Computed values

At the GGA-PBEsol level, AgInNb₂O₇ (space group I4̄m2) (at 2.5 GPa) shows a cell volume per atom of 14 A^3/atom.
According to GGA-PBE, TiNbN₂ (space group P4/mmm) (uniaxial [001] strain of -1.6%) has a cell volume per atom of 10 A^3/atom.